{"compound": "InMo3Se3", "space_group": "P6_3/m", "system": "neutral Va_In center, In-rich", "method": "r2SCAN+rVV10", "formation energy [eV]": 0.06}
{"compound": "Rh3Bi2S2", "space_group": "C2/m", "system": "neutral S vacancy, S-rich", "method": "DFT (r2SCAN)", "formation energy [eV]": 2.36}
{"compound": "La6P2SSe3", "space_group": "C2/m", "system": "neutral Va_Se center, site 4i at 0.33 0 0.67, Se-rich", "method": "r2SCAN+rVV10", "formation energy [eV]": 5.13}
{"compound": "Ca2TiO4", "space_group": "Pnma", "system": "neutral Ti vacancy, Ti-rich", "method": "DFT (r2SCAN)", "formation energy [eV]": 14.04}
{"compound": "β-Ca2O4Si", "space_group": "P2_1/c", "system": "neutral Va_Si center, Si-rich", "method": "DFT (r2SCAN)", "formation energy [eV]": 12.06}
{"compound": "GeZr", "space_group": "Pnma", "system": "neutral Va_Zr center, Zr-rich", "method": "DFT (r2SCAN)", "formation energy [eV]": 3.24}
{"compound": "Mg3ZnTe4", "space_group": "P-43m", "system": "neutral Zn vacancy, Zn-rich", "method": "r2SCAN+rVV10", "formation energy [eV]": 3.35}
{"compound": "langasite-type Ga5La3O14Sn", "system": "neutral Va_Ga center, site 2d at 1/3 2/3 0.47, Ga-rich", "method": "DFT (r2SCAN)", "formation energy [eV]": 7.94}